First-principles data

With r²SCAN+U, we obtain for orthorhombic Fe2AlO4 (Imma, #74) a splitting of the conduction edge between the spins of 0.00 eV.
Calculations on AlSbTe (Pmc21) with r²SCANh yield a theoretical band gap of 2.12 eV.
Calculations on hexagonal SbTeCl (P63mc, #186) with r²SCAN+rVV10 yield an exfoliation energy of 18.3 meV/Å².
Calculations on tetragonal Li3UO4 (I4/mmm, #139) with GGA-PBE yield a density of 6.26 g/cm³, an energy above competing phases of -9 meV/atom and a cohesive energy of 5.53 eV/atom.
Calculations on cubic LiAg3HfS4 (P-43m, #215) with HSE yield a net magnetic moment of 0.00 μB per atom.
Calculations on orthorhombic CaCo2RuB2 (Cmmm, #65) with r²SCAN yield a net magnetic moment of 0.00 μB per atom.
Calculations on orthorhombic Ba2LaInO5 (Ima2, #46) with r²SCAN yield a net magnetic moment of 0.00 μB per atom.
With r²SCAN+rVV10, we obtain for monoclinic KLa2CuS6 (C2/c, #15) a net magnetic moment of 0.00 μB per atom.
With r²SCAN+U, we obtain for MnBr2 (P-3m1) a largest atomic moment of 4.58 μB, a magnetisation of 0.00 T and a lead of parallel spins over the best other order of -1 meV per magnetic atom. In the lab, it shows an ordered moment of 5 μB (trigonal, for Mn, 1.35 K).
With r²SCAN+rVV10, we obtain for orthorhombic CsYCoSe3 (Cmcm, #63) a largest atomic moment of 2.30 μB, a magnetisation of 0.00 T and a lead of parallel spins over the best other order of -51 meV per magnetic atom.
Calculations on orthorhombic Ag2S (Cmcm, #63) with HSEsol yield a formation energy of -0.06 eV per atom. Experimentally, Ag2S (rhombic, P21/c) has a formation enthalpy of -32 kJ/mol (298 K).
With r²SCAN+rVV10, we obtain for tetragonal Sr2CuTeO6 (I4/m, #87) a formation energy of -2.10 eV per atom.
With DFT-LDA, we obtain for rhombohedral KCN (R3m, #160) (compare: mixture) a volume in LDA of 17.14 Å³ per atom and a formation energy in LDA of -0.242 eV per atom. Experiment gives KCN (Fm-3m) a formation enthalpy of -113 kJ/mol (298 K).
Calculations on cubic Zn3MnTe4 (P-43m, #215) with r²SCAN+rVV10 yield a formation energy of -0.52 eV per atom.
Calculations on orthorhombic Ta3FeB3 (Cmcm, #63) with r²SCAN yield a density of 13.39 g/cm³, an energy above competing phases of 41 meV/atom, a cohesive energy of 7.45 eV/atom and a states at Fermi level of 0.40 per eV per atom.
Calculations on trigonal NaCuNb2S4 (P3m1, #156) with r²SCANh yield a theoretical least direct gap of 1.08 eV and a density of 4.89 g/cm³.
Calculations on trigonal K2FeH6 (P-3m1, #164) (spin polarization neglected) with r²SCAN yield a density of 2.27 g/cm³ and a cohesive energy of 2.19 eV/atom.
With r²SCAN+rVV10, we obtain for rhombohedral Tl3InCl4 (R3m, #160) a net magnetic moment of 0.00 μB per atom.
Calculations on MnFe2O4 (R3m) with r²SCAN+U yield a formation energy of -1.80 eV per atom. As measured, MnFe2O4 (spinel, Fd-3m) has a formation enthalpy of -293.5 kcal/mol (298 K, galvanic cell EMF).
Calculations on ZrRhBi (F-43m) with r²SCAN+D4 yield a density of 10.26 g/cm³ and an energy above competing phases of -231 meV/atom.
With r²SCAN+U+rVV10, we obtain for tetragonal Mn4NBr5 (I41/a, #88) a volume of 25.7 Å³ per atom.
With r²SCAN+rVV10, we obtain for monoclinic Li2Pt3S4 (P21/c, #14) a net magnetic moment of 0.00 μB per atom.
With r²SCAN, we obtain for cubic La6Pb2CN (Fm-3m, #225) a volume of 27.9 Å³ per atom.
Calculations on cubic Cs2SBr6 (Fm-3m, #225) with DD-RSH-CAM with spin-orbit coupling yield a theoretical excess of the least direct gap over the band gap by DD-RSH-CAM of 0.19 eV.